Computed values

Formula & Case & Method & Remark & Harmonic wavenumber [cm-1] \\
\hline
α-cristobalite SiO2(101) with 4.9 single silanols per nm² & band of the O-H stretch of OH bonded to In (one mode per cell) at the reacting site after the step In-O-H* + HfCl4 → In-O-HfCl3* + HCl (earlier: InMe3 binds at O-H and loses Me as CH4, then H2O replaces the grafted group's Me with OH, releasing CH4 (twice)), 1.6 nm² cell & PBEsol & such values missed their lab check in r2SCAN+rVV10; another conformer than in r2SCAN+rVV10; the product may have lower forms & 3717 \\